Simulation summary

NaPF6 [P1]
functional: r2SCAN+rVV10
theoretical band gap: 8.4 eV

GaMgSc₂C [#123]
functional: r2SCAN, from the optical spectrum
plasma energy of the free electrons: 4.12 eV

LiGa2SbO6 [Pmn21]
functional: r2SCAN, averaged at 300 K
mean hole mass: 2.53 mₑ

β-Li2TiO3 [C2/c]
functional: DFT-r2SCAN
highest vibration at Γ, without the longitudinal shift: 734 cm⁻¹
scattering efficiency of the strongest Raman line between 120 and 400 cm⁻¹: 25.9 10⁻⁹ per cm and steradian
scattering efficiency of all the Raman lines between 120 and 400 cm⁻¹, longitudinal ones aside: 141.3 10⁻⁹ per cm and steradian
share of the strongest Raman line between 120 and 400 cm⁻¹ in the spectrum's area: 3 %

ZrSe₂ [#166]
functional: r2SCAN+D4
magnetic moment: 0.0 μB/atom

Sn₂SeS [#31]
functional: r2SCAN+rVV10 with independent particles and HSE06's gap
electronic permittivity by independent particles: 13.51
spread of the onset of absorption between polarisations: 0.22 eV
limiting solar efficiency of a film 500 nm thick: 20.5 %
absorption coefficient at 589 nm: 20.32 per μm

Ca₃La₂YO₁₂B₃ [#5]
functional: DFT-r2SCAN
volume: 13 Å³/atom

BiLiO₂ [#11]
functional: r2SCAN+rVV10
formation energy: -1.6 eV/atom